Formula	Symmetry	Method	Plasma frequency [eV]	Rms Fermi velocity [×10⁵ m/s]	Resistivity times mean free path [×10⁻¹⁶ Ω m²]	Lowest plasma frequency [eV]	Highest plasma frequency [eV]	Resistivity times mean free path along best axis [×10⁻¹⁶ Ω m²]
NpAm$_2$O$_6$	No. 164	r2SCAN+U	1.98	1.87	24.0	1.45	2.19	20.2
KAg$_2$CuCl$_6$	No. 1	r2SCAN+U+rVV10	1.68	2.96	53.7	0.29	2.40	28.8
Y$_2$RhPt$_3$Al$_4$	No. 115	DFT-r2SCAN	4.28	4.32	13.5	3.48	4.62	11.3
Sr6PtAu2	P21/c	DFT-r2SCAN	1.93	3.02	42.3	1.79	2.12	34.9
Sc$_2$NiSe	No. 63	DFT-r2SCAN	2.85	2.75	18.1	1.40	3.66	11.2
SrCu$_9$Al$_4$	No. 140	DFT-r2SCAN	4.38	4.92	13.6	3.95	5.13	10.2
Tc3Pd	P63/mmc	DFT-r2SCAN	5.55	6.74	11.4	5.05	6.43	8.42
SrAu$_5$Ge$_2$	No. 71	DFT-r2SCAN	4.60	7.66	18.6	4.37	4.87	17.5
NaYbSe2	P63/mmc	r2SCAN+rVV10	1.33	1.42	58.2	0.59	1.58	43.5
Co$_4$Ge$_5$	No. 11	DFT-r2SCAN	2.76	4.26	28.1	1.45	3.93	14.1
LaMgZn$_{10}$	No. 47	DFT-r2SCAN	5.00	8.21	17.3	3.89	6.20	12.5
La$_6$PSe$_3$S$_2$	No. 12	r2SCAN+rVV10	3.68	5.51	21.2	2.99	4.03	18.6